DFT results

orthorhombic BiIn4Sn [No. 51] by DFT-r2SCAN -> ε2^inter(3 eV) 7.5, ε2^inter(5 eV) 2.6
tetragonal Ge3Y2 [No. 127] by DFT-r2SCAN -> ε2^inter(0.5 eV) 62, ε2^inter(0.75 eV) 42, ε2^inter(1 eV) 39, ε2^inter(1.25 eV) 32, ε2^inter(1.5 eV) 32, ε2^inter(2 eV) 23
Ba4SrAl6 [P-6m2] by DFT-r2SCAN -> ε2^inter(3 eV) 13, ε2^inter(5 eV) 3.9
monoclinic Ca5Ge5Si2 [No. 12] by DFT-r2SCAN -> ε2^inter(0.5 eV) 23, ε2^inter(0.75 eV) 22, ε2^inter(1 eV) 21, ε2^inter(1.25 eV) 17, ε2^inter(1.5 eV) 16, ε2^inter(2 eV) 19
orthorhombic B2CoTi2 [No. 65] by DFT-r2SCAN -> ε2^inter(3 eV) 18, ε2^inter(5 eV) 11
tetragonal Ac2Al4Au3Ge [No. 115] by DFT-r2SCAN -> ε2^inter(0.5 eV) 71, ε2^inter(0.75 eV) 52, ε2^inter(1 eV) 35, ε2^inter(1.25 eV) 20, ε2^inter(1.5 eV) 16, ε2^inter(2 eV) 15
CaMgRh2Ge2 [P4mm] by DFT-r2SCAN -> ε2^inter(0.5 eV) 25, ε2^inter(0.75 eV) 25, ε2^inter(1 eV) 25, ε2^inter(1.25 eV) 21, ε2^inter(1.5 eV) 18, ε2^inter(2 eV) 15
cubic Mo2VW [No. 225] by DFT-r2SCAN -> ε2^inter(0.5 eV) 27, ε2^inter(0.75 eV) 26, ε2^inter(1 eV) 37, ε2^inter(1.25 eV) 36, ε2^inter(1.5 eV) 33, ε2^inter(2 eV) 26
La6As5Se [C2/m] by r2SCAN+rVV10 -> ε2^inter(3 eV) 7.5, ε2^inter(5 eV) 7.9
Y4MgZnAl2 [R-3m] by DFT-r2SCAN -> ε2^inter(0.5 eV) 15, ε2^inter(0.75 eV) 21, ε2^inter(1 eV) 13, ε2^inter(1.25 eV) 24, ε2^inter(1.5 eV) 29, ε2^inter(2 eV) 25
cubic Ca3Ni4Sn4 [No. 217] by DFT-r2SCAN -> ε2^inter(0.5 eV) 38, ε2^inter(0.75 eV) 36, ε2^inter(1 eV) 26, ε2^inter(1.25 eV) 31, ε2^inter(1.5 eV) 26, ε2^inter(2 eV) 14
tetragonal BiIr4Sn3Sr2 [No. 115] by DFT-r2SCAN -> ε2^inter(0.5 eV) 58, ε2^inter(0.75 eV) 43, ε2^inter(1 eV) 38, ε2^inter(1.25 eV) 36, ε2^inter(1.5 eV) 29, ε2^inter(2 eV) 13
tetragonal RuZn3Zr4 [No. 123] by DFT-r2SCAN -> ε2^inter(0.5 eV) 49, ε2^inter(0.75 eV) 37, ε2^inter(1 eV) 37, ε2^inter(1.25 eV) 30, ε2^inter(1.5 eV) 29, ε2^inter(2 eV) 25
hexagonal C2SbSnV4 [No. 187] by DFT-r2SCAN -> ε2^inter(3 eV) 13, ε2^inter(5 eV) 14
Sr2Pd3P3 [Immm] by DFT-r2SCAN -> ε2^inter(0.5 eV) 32, ε2^inter(0.75 eV) 28, ε2^inter(1 eV) 19, ε2^inter(1.25 eV) 13, ε2^inter(1.5 eV) 13, ε2^inter(2 eV) 9.6
BaPd [Cmcm] by DFT-r2SCAN -> ε2^inter(3 eV) 12, ε2^inter(5 eV) 3.7